First-principles data

EuCm3(PO4)4 in Cm by r²SCAN => number of 5d electrons per europium atom in filled states 1.1, occupied Eu 5d band centre relative to the VBM -3.86 eV, number of 4f electrons per europium atom in filled states 6.2, occupied Eu 4f band centre relative to the VBM -1.16 eV, Cm 6d orbital occupancy per atom 1.1, centroid of the occupied Cm 6d PDOS (VBM set to zero) -3.88 eV
LiCo(CO$_{3}$)(PO$_{4}$) in P2$_{1}$ by r2SCAN+U => number of 2p electrons per oxygen atom in filled states 4.8, occupied O 2p band centre relative to the VBM -3.03 eV
LaCo$_{2}$BC in Cmcm by r²SCAN => number of 5d electrons per lanthanum atom in filled states 2.3, E$_{F}$-referenced center of mass of the occupied La 5d partial DOS -3.63 eV, number of 4f electrons per lanthanum atom in filled states 0.2, E$_{F}$-referenced center of mass of the occupied La 4f partial DOS -2.37 eV, number of 3d electrons per cobalt atom in filled states 7.7, E$_{F}$-referenced center of mass of the occupied Co 3d partial DOS -2.22 eV
Ta$_{2}$Se$_{3}$ in C2/m by r2SCAN+rVV10 => number of 5d electrons per tantalum atom in filled states 4.0, E$_{F}$-referenced center of mass of the occupied Ta 5d partial DOS -2.94 eV, number of 4p electrons per selenium atom in filled states 4.3, E$_{F}$-referenced center of mass of the occupied Se 4p partial DOS -3.79 eV